{"formula": "the reaction CH2CCH* → CHCCH* + H* on Al-terminated RuAl(100)", "xc": "rev-vdW-DF2", "remark": "this method missed its lab check", "energy barrier for the surface reaction from the adsorbed initial state [eV]": 1.48}
{"formula": "4H-SiC/SiO2 heterostructure formed on the polar faces (model no. 3)", "case": "Si atom (bonded to 4 C at 1.83 to 1.89 Å; 1.8 Å from the defect's centre; 1.4 Å into the 4H-SiC from the interface at the C face (000-1) of 4H-SiC) at a C dangling bond (backed by three Si) (charge 0; spin moment 1 μB; 1.0 Å into the 4H-SiC from the interface at the C face (000-1) of 4H-SiC) in a stack", "xc": "PBEsol ΔSCF on HSE06 geometries", "remark": "atoms' shifts narrowly missed their lab check; one small model of the interface; the frozen core made Si's shifts 12% too large in test molecules", "Si 2p binding energy shift due to initial-state effects, relative to the line averaged over the 4H-SiC interior before the defect is introduced [eV]": -0.34, "Si 2p final-state shift with respect to the mean line in the interior of pristine 4H-SiC [eV]": 0.06}
{"formula": "bare TiN(100)", "case": "reaction [C6H3N3]H* + RuO4 → [C6H3N3]ORuO2(OH)* at a full inhibitor layer of benzotriazole (bound by benzotriazole → C6H4N3* + ½ H2; 5.0 per nm²), 1.78 nm² cell, gas at 10 Pa", "xc": "transition-state theory on rev-vdW-DF2//r2SCAN+rVV10", "remark": "not checked against measurements; from a constrained structure, not a true saddle; the adsorbed precursor is ionized, so this holds only at about one per cell; the true top may be higher; with estimated vibrations", "Arrhenius activation energy of the reaction from the adsorbed state at 250 °C [eV]": 0.65, "log10 of the rate constant from the adsorbed state in s⁻¹ at 250 °C": 4.5}
{"formula": "Ir(111) slab with a p(2×2) array of O adatoms in threefold fcc positions (¼ monolayer)", "case": "C atom (bonded to 2 F and C, and to Ir of the surface) of intact adsorbed hexafluorobutadiene, 0.98 nm⁻² coverage", "xc": "PBEsol ΔSCF on r2SCAN+rVV10 geometries", "remark": "not checked against measurements; at best metastable, as a reacted form is lower; a bond of the surface opens", "work-function-corrected C 1s BE shift (adsorbate-free surface Φ added) relative to C bonded to 2 F and C in gas-phase C4F6 [eV]": -2.53}
{"formula": "wurtzite AlN with Zn on 4.17% of the cation sites and Si on 4.17% of the cation sites", "case": "stress-free, one quasi-random Al44Zn2Si2N48 cell, lowest unconstrained path found for polarization reversal in 48 formula units", "xc": "HSE06 on r2SCAN+rVV10 geometries", "remark": "not checked against measurements", "ΔE_sw (switching barrier) [meV per formula unit]": 89.1}
{"formula": "gaseous [VMe4]2", "xc": "r2SCAN-D4//PBE0-D3(BJ)", "remark": "a ground state's spin is unsure", "singlet–triplet gap, E(triplet) − E(singlet) [kJ mol⁻¹]": 0.0}
{"formula": "silicon (amorphous, hydrogenated, 10 at.% H, cell formula H12Si108)", "case": "reaction Si-H + H2O → Si-OH + H2 of one molecule with one Si-H bond, at one 1.5 Å bond picked for a low transition state, with the attacked Si bonded to H at 1.50, Si at 2.30, Si at 2.32 and Si at 2.32 Å, and the leaving H to 1 Si", "xc": "transition-state theory on r2SCAN+rVV10", "remark": "not checked against measurements; a learned potential made the glass; may be several orders of magnitude too high; no tunnelling or back reaction", "intrinsic rate constant at 25 °C with the molecule in place at the bond (log10 of the value in s⁻¹)": -14.7}
{"formula": "reaction YCl2⁺(g) → YCl⁺(g) + Cl(g)", "xc": "ωB97M-V//ωB97X-D3(BJ)", "remark": "not checked against measurements", "reaction energy for dissociation at 0 K [eV]": 4.90}
{"formula": "gas-phase reaction e + ReI → Re⁺ + I + 2e", "xc": "B2GP-PLYP-D3(BJ)//ωB97X-D3(BJ)", "remark": "not checked against measurements; includes a large, rough spin-orbit shift; a ground state's spin is unsure", "0 K thermochemical threshold energy [eV]": 9.80}
{"formula": "the gas-phase dissociative ionization e⁻ + AlH2F → AlHF⁺ + H + 2 e⁻", "xc": "ωB97M-V//ωB97X-D3(BJ)", "remark": "not checked against measurements", "0 K thermochemical threshold energy [eV]": 11.26}
{"formula": "clean Si(001)-2×1, strained by +1.5% in its plane", "case": "reaction Ga (adatom) + Si (top layer) → Ga (top layer) + Si (adatom) (incorporation of an adatom), 2.44 nm² cell", "xc": "rev-vdW-DF2//r2SCAN+rVV10", "remark": "not checked against measurements", "E_incorp (negative if energetically favourable) [eV]": 0.20}
{"formula": "gaseous GaH(OH)", "case": "name: hydrido(hydroxo)gallium", "xc": "ωB97M-V without VV10//ωB97X-D3(BJ)", "net dipole moment [D]": 1.66}
{"formula": "anatase TiO2 with 1 Zn for Ti and 1 O vacancy in 16 formula units", "case": "lowest arrangement found, stress-free, space group Pm, the ideal anatase cell's axes a ≤ b", "xc": "PBEsol on r2SCAN+rVV10 geometries", "remark": "this method missed its lab check", "optical relative permittivity parallel to a": 6.56, "ε_∞ (E ∥ b)": 6.14, "optical dielectric constant along the c axis": 5.97}
{"formula": "Si_ad on the (10-10) face of Ru", "case": "silicon coverage of 1.4 nm⁻², most stable position", "xc": "RPBE on rescaled rev-vdW-DF2 geometries", "remark": "the same calculation in rev-vdW-DF2 missed its lab check on pure metals", "adsorption energy (Si taken from solid Si, negative if exothermic) [eV]": -1.40}
{"formula": "monoclinic HfO2", "sg": "P21/c", "case": "C on O's site next to Sn on Hf's site, charge +2, at a 3-fold site of O, C1 symmetry, local vibrational mode: the 2nd highest of 3", "xc": "DFT (r2SCAN)", "mode kinetic energy fraction on the defect C": 0.65, "fraction of the mode's kinetic energy on one O atom 1.39 Å from the defect C atom": 0.19, "fraction of the mode's kinetic energy on one O atom 1.44 Å from the defect C atom": 0.06, "fraction of the mode's kinetic energy on one O atom 1.45 Å from the defect C atom": 0.03}
{"formula": "amorphous InGaZnO4 (a-InGaZnO4)", "case": "O atom (bonded to 1 In, 1 Ga and 2 Zn; to 1 In, 1 Ga and 1 Zn without the defect; 3.08 Å from the defect) at an O vacancy holding two H (charge 0; as two H on metals; the missing O was bonded to 1 Ga and 2 Zn; nearest metals Zn at 1.5 Å, Zn at 2.7 Å, Zn at 2.8 Å, Zn at 3.5 Å and Ga at 3.5 Å)", "xc": "DFT (r2SCAN)", "remark": "not checked against measurements; a learned potential made the glass; the structure isn't a minimum in HSE06; includes a lasting rearrangement of the glass; with the core hole its sign may differ", "initial-state ΔBE(O 1s) vs. the O mean in the defect-free film [eV]": -0.21, "initial-state O 1s core-level binding energy shift relative to the same atom in the defect-free structure [eV]": 0.58}